Calculated properties

1. Ga<sub>7</sub>P<sub>5</sub>Sb<sub>2</sub> (R3m): r2SCAN lowest zone-center optical phonon frequency (negative if imaginary) 33.54 cm-1
2. Cs<sub>2</sub>MgH<sub>4</sub> (I4/mmm), +2.4% biaxial strain parallel to (100): AM05 direction-averaged optical dielectric constant 3.643, direction-averaged n(0) 1.909
3. RbMg<sub>4</sub>Sb<sub>3</sub> (P4/mmm), at 4 GPa: PET-MAD-S 1.6+D3(BJ) (machine-learned potential) atomic volume 26.7 Å³/atom
4. RbIn<sub>4</sub>I<sub>5</sub> (I4/m), +1.5% biaxial strain parallel to (001): HSE06 calculated min. direct gap 2.498 eV, strain energy per atom 1.927 meV/atom, mean biaxial stress (tension positive) 0.433 GPa
5. PbHgSSe (P3m1): PBEsol elastic tensor component C<sub>13</sub> 37.52 GPa, elastic tensor component C<sub>33</sub> 75.71 GPa, elastic tensor component C<sub>44</sub> 11.94 GPa, ν (Hill average) 0.363, aggregate compressional wave velocity V<sub>P</sub> 2.975 km/s, shear sound speed (polycrystalline) 1.379 km/s
6. Pd2AuSbSn (P3m1): HSE06 (remark: doubtful: it includes the strain energy of another functional's geometry) ΔH<sub>f</sub> -0.43 eV per atom
7. Ag5H4F (C2/m): r2SCAN electronic density of states near the Fermi level (within about 0.2 eV) 0.088 states/eV per atom
8. Y<sub>2</sub>Fe<sub>4</sub>SnSi<sub>3</sub> (Amm2): r2SCAN calculated E<sub>gap</sub> 0.00 eV
9. Nb3VFe4Sb4 (P-43m): PBEsol ΔH<sub>f</sub> -0.36 eV per atom
10. orthorhombic tridymite (silica) (C222<sub>1</sub>), ε_[100] = +0.8%, uniaxial: PBEsol lowest zone-center optical phonon frequency (negative if imaginary) 39.55 cm-1
11. Cu2ZnSiS4 (Pc), +1.5% biaxial strain in the (001) plane: BEEF-vdW calculated min. direct gap 1.741 eV [experimental value: unstrained Cu2ZnSiS4 (wurtz-stannite, Pmn21): smallest direct gap 3.39 eV (single crystal, E perpendicular to c, extrapolated to 0 K, piezoreflectance)]
12. MnIrTe (F-43m): PBEsol θ<sub>D</sub> from the mean sound velocity 208.5 K